Compound & System & Method & d$_{min}$(B_ads···Cl_surf), nonbonded [Å] & Largest change in d(B–H) from the free to the adsorbed molecule [Å] \\
\hline
B$_{2}$H$_{6}$ adsorbed on silicon (100)-(2×1) terminated with one Cl per dimer atom & molecularly adsorbed at 0.85 per nm² & r2SCAN+rVV10 & 3.39 & 0.002 \\